DFT results

formula & system & functional & result \\
\hline
zinc blende SiC & Rh-for-Si substitution (RhSi), 3C polytype, charge 0, spin 1/2, about C3v symmetry, nucleus: Rh with 4 C at 1.99 to 2.03 Å, part of the defect and with the most spin & r²SCAN on HSE06 geometries & net spin within the atom's Voronoi cell 0.252 electrons \\
monoclinic HfO2 & C-for-O substitution complexed with a Ta-for-Hf substitution (CO–TaHf), charge -2, spin 1/2, on the O site with 4 Hf at a mean 2.20 Å, about C1 symmetry, nucleus: Hf with 6 O at 2.08 to 2.30 Å and 1 C at 2.15 Å, 3.9 Å from the atom with the most spin & HSE & net spin within the atom's Voronoi cell 0.031 electrons; local s-channel spin population (PAW-sphere projection) 0.001 electrons; d-orbital spin population in the atom's PAW sphere 0.029 electrons \\